Simulation summary

r2SCAN meta-GGA gives vacancy-compensated Y-doped Pca2₁ HfO2, Y on 6.25% of cation sites and vacancies on 1.56% of O sites (in-plane cell vectors of the polar phase's (111) plane scaled by +2% biaxial strain, own orientation of lowest energy, one special quasi-random Hf30Y2O63 cell) (remark: not checked against measurements) an energy relative to the polar Pca21 film of 0.0 meV per formula unit.
r2SCAN meta-GGA gives a defect pair of S substituting for O and Zr substituting for Si in α-quartz silicon dioxide [P3_221] (total magnetic moment 1 μB for q = +1 and 0 μB for q = 0) (remark: it has rearranged away from the named sites; one vibration describes it poorly; such values missed their lab check) a Huang Rhys factor (charge +1, from the geometry of charge 0) of 53, an effective phonon energy (charge +1, along the +1/0 configuration coordinate) of 20 meV, a Huang Rhys factor (charge 0, from the geometry of charge +1) of 63, an effective phonon energy (charge 0, along the +1/0 configuration coordinate) of 18 meV and an emission width at 0 K (electron capture at charge +1) of 0.52 eV.
HSE06 hybrid DFT predicts that C substituting for Si at the Σ5 (210)[001] symmetric tilt grain boundary in diamond-cubic Si (charge 0, one solute atom per 0.99 nm²) (remark: not checked against measurements) has a segregation energy from a substitutional site in bulk Si (negative if bound) (most stable site) of -0.44 eV.
r2SCAN meta-GGA predicts that Cu-for-Si substitution at the B20 CoSi(001)//O-terminated α-quartz SiO2(0001) coincidence interface (substitutional solute on the Si sublattice at 1.3 Å from the interfacial plane, 1.54 nm² per solute, 8:7 supercell matching, rotation 0°, in-plane strain in SiO2 of 2.9% and 1.8%) (remark: not checked against measurements; an idealized interface, with no sites tried inside the SiO2; the partner has distorted; r2SCAN probably overstates its magnetism; the host has moments that may be an artifact; the interface was relaxed in a higher electronic state) has a segregation energy from a substitutional site in bulk CoSi (negative if bound) of -0.58 eV.
rev-vdW-DF2 gives an ordered monolayer of the alkyne C12H5F17 (R-C≡CH → RCC* + ½ H2, R = 1H,1H,2H,2H-perfluorodecyl) on bare Ag(111) (2.78 molecules per nm², 1 per cell) a number of gauche bonds in the tails of 0 per cell, a mean number of bonds to the surface of 3 per molecule and a mean bond length from the molecule's C to the surface's Ag of 2.28 Å.
DD-RSH-CAM predicts that Si on S's site in Zn4SeS3 [P-43m] (an ordered alloy) has a transition level above valence band (+4/+2) of 1.04 eV, a transition level below conduction band (+4/+2) of 2.66 eV, a transition level above valence band (0/-1) of 2.22 eV, a transition level below conduction band (0/-1) of 1.48 eV, a transition level above valence band (-1/-2) of 2.94 eV and a transition level below conduction band (-1/-2) of 0.77 eV.
r2SCAN on HSE06 geometries gives a defect pair of Ge substituting for Y and interstitial O in C-type yttrium(III) oxide (charge 0, spin 1/2, on the Y site with 6 O at a mean 2.28 Å, about C1 symmetry, nucleus: Ge with 4 O at 1.75 to 1.81 Å, part of the defect, 3.83 Å from the atom with the most spin) (remark: this charge is never the stable one) a quadrupole coupling eQVzz/h of ⁷³Ge of 28.9 MHz and a net spin on the atom (in its Voronoi cell) of 0.011 electrons.
rev-vdW-DF2 gives the CH3 adsorbate on the aluminum-terminated (110) face of Al3Ti already covered by 17.1 additional aluminum atoms per square nanometer (cell cross-section 1.4 nm^2) a shortest bond from adsorbate C to surface Al of 2.00 Å and a C-H bond length within the adsorbate of 1.10 Å.
LC-ωPBE-D3(BJ)/SMD//B3LYP-D4 gives aqueous-phase scission of the aluminum–oxygen bond in AlCl2(H2O)-OAl(OH)2(H2O) (a molecular model for Al2O3) by the HF2⁻ ion (3 additional explicit H₂O, etchant at 1 mol L⁻¹, path starting with binding of the new group at the metal center) (remark: this method missed its lab check; the metal has fewer neighbors than in many solids, so may react far more easily than its film; the metal may hold too few waters; ωB97M-V's barriers on metals are below measured ones; forms with a further bridge, which can be much lower, were left out) a Gibbs energy barrier at 25 °C (largest rise from the reactants or any minimum reached first) of 32.7 kJ/mol and a log10 of the Eyring rate per bond in s⁻¹ (25 °C, 1 mol/L of etchant) of 7.1.
r2SCAN with HSE06 band edges predicts that Hf substituting for Al in AlGa7As8 [F-43m] (ordered alloy, under the most favorable growth conditions for the defect, Δμ_Hf = -1.46 eV and Δμ_Al = -0.41 eV relative to the elemental phases) (remark: not checked against measurements) has a formation energy with Fermi level at valence band top (charge +1) of 1.23 eV, a formation energy with Fermi level at valence band top (charge 0) of 2.55 eV, a formation energy with Fermi level at valence band top (charge -1) of 4.32 eV and a formation energy with Fermi level in mid gap of 1.98 eV.
HSE06 on r2SCAN+rVV10 geometries gives an InS monolayer with the GaSe structure on polar monolayer In2S3 with the α-In2Se3 structure (GaSe-type InS on the polar layer's sixfold side, polar-layer dipole pointing away from it, 1×1 on 1×1, polar layer strained to fit) (remark: not checked against measurements) a valence band maximum relative to the vacuum above (at 0.29 of the way from Γ to K) of -6.858 eV, a share of the valence band maximum on layer 1 from the bottom of 10 %, a share of the valence band maximum on layer 2 from the bottom of 90 %, a conduction band minimum relative to the vacuum above (at Γ) of -5.587 eV, a share of the conduction band minimum on layer 1 from the bottom of 96 % and a share of the conduction band minimum on layer 2 from the bottom of 4 %.
r2SCAN ΔSCF on r2SCAN+rVV10 geometries predicts that an O atom (bonded to C and Ti, and to Al of the surface; O-C 1.45 Å, O-Ti 1.95 Å, O-surface Al 1.84 Å) of intact adsorbed Ti(OiPr)4 on OH-terminated amorphous Al2O3 (7.2 OH nm⁻²) (adsorbed at a surface density of 0.45 × 10¹⁴ per cm²) (remark: its lab check passed, but had no case like this; one small patch, and a learned potential made the glass; the surface is metastable, as it has a lower form; a bond of the surface opens) has a core-level O 1s binding energy (from the vacuum level of the adsorbate-free surface, calibrated to one measured line) of 537.41 eV, a core-level O 1s binding-energy shift (relative to the substrate's own line) of 1.38 eV, an initial-state part of the O 1s shift (relative to the substrate's own line) of 1.56 eV and a final-state (screening) part of the O 1s shift (relative to the substrate's own line) of -0.18 eV.